First-principles data

Ni6CoMn (P4/mmm) ((001) in-plane biaxial strain of +3%) was studied in DFT (PBE), where its lattice parameter along the a axis equals 3.651 Å, its c equals 6.881 Å, its volumetric mass density equals 8.437 g/cm3, its average nearest-neighbour interatomic distance equals 2.493 Å, its minimum first-shell distance around Ni equals 2.478 Å and its longest Ni–X distance (X = first-shell neighbor) equals 2.582 Å.